According to r²SCAN+rVV10 shifted to the HSE06 gap, MgCdZn₂Se₄ (#121) has an ordinary refractive index at 589 nm of 2.54 and a refractive index along the c axis at 589 nm of 2.53. According to r²SCAN+rVV10 shifted to the HSE06 gap, Ge₂As₂Se₅ (#164) has an ordinary refractive index at 589 nm of 4.73 and a refractive index along the c axis at 589 nm of 6.51.